## HfNb3V2N6 [#156], lead-on-hafnium substitution, 1 of 4 replaced
GGA-PBEsol results
substitution energy: 6.80 eV

## Lu2Si2O7 [C2/m], In substituting for Si, 1 in 8
GGA-PBEsol results
net spin moment of the cell: 1 μB
largest spin moment on one atom: 0.230 μB

## Mg4Rh7As6 [#229], neutral rhodium monovacancy (4-fold site), supercell size: 34 atoms, reference: pure elements
r²SCAN results
defect formation energy: 1.38 eV

## Ni2Ge3O8 [#12]
HSE results
shortest distance between two atoms: 1.843 Å

## (010) Cs4RhO4 surface [#12], 9.9 Å thin film
HSE results
ionization energy: 4.34 eV

## In3Al4As7 [Cm], neutral As vacancy (site 4 of 7), 42-atom cell
r²SCAN results
remark: doubtful: a missing or small moment may come from starting with too little spin, or none
theoretical gap between filled and empty levels: 0.000 eV

## (100) BaY2NiO5 surface [#71], 3.7 Å thin film
HISS results
remark: not the ground state
electron affinity: 1.39 eV

## (110) FePd2Zn surface [#123], 7.8 Å thin film
r²SCAN results
net moment: 0.89 μB/atom

## (100) Pb4SnSSe4 surface [#87], 19.1 Å thin film
revTPSS results
theoretical band gap: 0.79 eV

## Pd2Ag5 [#12]
PET-OMat-S (machine-learned potential) results
shear modulus (Hill average): 34.06 GPa
Young's modulus (Hill average): 92.39 GPa
Poisson's ratio (Hill average): 0.356
longitudinal speed of sound in a polycrystal: 3.808 km/s
transverse speed of sound in a polycrystal: 1.799 km/s
elastic Debye temperature: 234.6 K

## In4AlGa3N2As6 [#8]
r²SCAN results
density of states within about 0.4 eV of the Fermi level: 0.046 states/eV per atom
energy of mixing from In2Al2NAs3 and In2Ga2NAs3 in the Pmm2 structure: 0.699 meV/atom

## (010) Ca6S5 surface [#12], 17.9 Å thin film
WC results
ionization energy: 2.95 eV

## MoMnInC [#164], iron-on-manganese substitution, 1 of 8 replaced
HSE results
density of states within about 0.4 eV of the Fermi level: 0.306 states/eV per atom
spin polarisation near the Fermi level: 9.87 %
net spin moment of the cell: 25.88 μB
largest spin moment on one atom: 3.571 μB

## double perovskite Ca2FeOsO6
GGA-PBEsol results
remark: doubtful
net moment: 0.20 μB/atom

## In2Al2NP3 [#156], neutral nitrogen monovacancy, 32 atoms/cell
HSE results
theoretical gap between filled and empty levels: 0.000 eV

## La2AuGe [P4/mmm], (110) surface, 5.1 Å film
r2SCAN+SOC results
work function: 3.02 eV

## GdPdAl, thin (10-10)-oriented layer, thickness ~12 Å, Y replacing the outermost Gd atoms
HSE results
net moment: 1.62 μB/atom

## IrPtSi [#216], arsenic-on-silicon substitution, 1 of 8 replaced
r²SCAN results
lattice constant a: 5.654 Å
mean distance from the doped site to its 8 nearest neighbours: 2.478 Å
change in volume per atom: 0.905 %

## Sc3Ir2Ga3 [#157], neutral iridium antisite on the gallium site, 24 atoms/cell
r²SCAN results
mean outward shift of the defect site's first shell of neighbours: -0.070 Å
largest shift of a host atom: 0.236 Å

## BeAg2GeS4 [#82]
r2SCAN+D3(BJ) results
mean electronic relative permittivity: 6.487
long-wavelength refractive index (mean over directions): 2.547

## MgRh2Si [Cmcm]
PBEsol+DMFT results
largest lasting moment of a d shell in the paramagnet: 0.055 μB
largest instantaneous moment of a d shell: 1.093 μB
mass enhancement of the quasiparticles: 1.090

## Ag2ZnSiO4 [#7], arsenic-on-oxygen substitution (site 1 of 4), 1 of 16 replaced
optB86b-vdW results
remark: doubtful: the moment doesn't fit the electron count, so bands are partly filled on this k-mesh
net spin moment of the cell: 0.850 μB
largest spin moment on one atom: 0.135 μB

## double perovskite MgLa2ZrO6, strontium-on-lanthanum substitution, 1 of 8 replaced
HSE results
theoretical widest gap near the Fermi level: 4.691 eV
theoretical gap between filled and empty levels: 1.324 eV
net spin moment of the cell: 1 μB
largest spin moment on one atom: 0.733 μB

## Nb12PtSn3 [Pmmm]
GGA-PBEsol results
density of states within about 0.4 eV of the Fermi level: 1.021 states/eV per atom